- W2Co3Ge (P63/mmc), partner: sapphire(0001): r²SCAN+rVV10 work of adhesion to sapphire(0001) by r2SCAN+rVV10 2.67 J/m², wetting ratio with sapphire(0001) by r2SCAN+rVV10 0.45
- orthorhombic PSc3 (Cmcm, #63), partner: sapphire(0001): r²SCAN+rVV10 work of adhesion to sapphire(0001) by r2SCAN+rVV10 1.97 J/m², wetting ratio with sapphire(0001) by r2SCAN+rVV10 0.67, energy of the interface with sapphire(0001) by r2SCAN+rVV10 1.62 J/m²
- orthorhombic HfN4Ti3 (Cmmm, #65): r²SCAN+rVV10 work of adhesion to sapphire(0001) by r2SCAN+rVV10 2.07 J/m²
- nickelphosphide (Ni3P): r²SCAN+rVV10 work of adhesion to sapphire(0001) by r2SCAN+rVV10 1.26 J/m²
- tetragonal TeZr (I41md, #109), partner: sapphire(0001): r²SCAN+rVV10 work of adhesion to sapphire(0001) by r2SCAN+rVV10 2.37 J/m², wetting ratio with sapphire(0001) by r2SCAN+rVV10 0.82